orthorhombic ordered Sn0.4Ge0.2Si0.4 [Imm2], point defect As_Si (site 3 of 4), dopant: As, 12.5%; DFT (PBEsol); density of states within about 0.4 eV of the Fermi level 0.175 states/eV per atom
Ge3Si2C [Imm2]; GFN1-xTB (tight binding); density of states within about 0.4 eV of the Fermi level 0.074 states/eV per atom
orthorhombic NbW2MoSe8 [Pmm2], point defect Cl_Se (site 1 of 4), substitution level 1/16; PBE+D3(BJ); density of states within about 0.4 eV of the Fermi level 0.253 states/eV per atom
trigonal Ta2WMo2C5 [P3m1], point defect Bi_W, substitution level 1/4; vdW-DF-cx; density of states within about 0.4 eV of the Fermi level 0.400 states/eV per atom